{"compound": "ScRu2Bi", "system": "slab cut parallel to the (110) plane, approximately 9 Å thick", "method": "WC", "remark": "doubtful", "DOS near E_F (about ±0.2 eV) [states/eV per atom]": 0.740}
{"compound": "MgHf2Ni2", "system": "slab cut parallel to the (100) plane, thickness t ≈ 7 Å (ordered-cell indices)", "method": "PBEsol", "DOS near E_F (about ±0.2 eV) [states/eV per atom]": 0.805}
{"compound": "ordered In0.6Ga0.4P", "space_group": "Imm2", "system": "neutral Ga on the P site (site 1 of 3), 30-atom supercell", "method": "HSE06", "remark": "doubtful: the moment doesn't fit the electron count, so bands are partly filled on this k-mesh", "calculated maximum gap around the Fermi energy [eV]": 0.286, "calculated E_gap (HOMO-LUMO) [eV]": 0.000, "total spin moment per cell [μB]": 1.5, "maximum local spin moment [μB]": 0.186}
{"compound": "Ga2AlN2P", "space_group": "C2", "method": "PBEsol", "remark": "doubtful: it relaxed to a cell whose proportions differ from the given one's by over 8%", "volume [Å³/atom]": 14}
{"compound": "TaSiC2", "space_group": "P-4m2", "system": "Zr substituting for Ta, 1 in 8", "method": "MVS", "DOS near E_F (about ±0.4 eV) [states/eV per atom]": 0.228}
{"compound": "Ag6AsPO6", "space_group": "R3", "method": "PBEsol", "orientationally averaged effective hole mass (harmonic average) [m₀]": 0.918, "ΔE_mix vs. R3c Ag3AsO3 and R3c Ag3PO3 [meV atom⁻¹]": 6.001}
{"compound": "Sc5Ga3", "space_group": "C2/m", "system": "Ga-site Ge (site 2 of 2), site fraction 1/12", "method": "r2SCAN", "remark": "doubtful", "ΔE_sub [eV]": -0.9}
{"compound": "Fr2MoOCl5", "space_group": "I4mm", "system": "(100) face, film thickness 7.3 Å", "method": "BEEF-vdW", "conduction band minimum below the vacuum level [eV]": 4.6}